Calculated properties

Ge2N2O (Cmc21, no. 36) by GGA-PBE -> heat of formation -0.5 eV per atom
ε-InSe (P-6m2, no. 187), H_i⁰, under -2% of biaxial strain in the (0001) plane, 32-atom cell by PBE+D3(BJ) (remark: doubtful: the moment doesn't fit the electron count, so bands are partly filled on this k-mesh) -> net magnetic moment of the simulation cell (spin only) 0.556 μ_B, largest single-site spin moment (m_max) 0.061 μ_B
GaBP2 (P3m1, no. 156) by GGA-PBE -> harmonic mean of the directional hole effective masses 0.325 m0
c-Si (001) surface, 5.5 Å film, hydrogen-capped by vdW-DF-cx -> calculated minimum direct energy gap 2.044 eV [experimental value: bulk Si (Fd-3m): smallest direct gap = 3.4 eV (300 K)]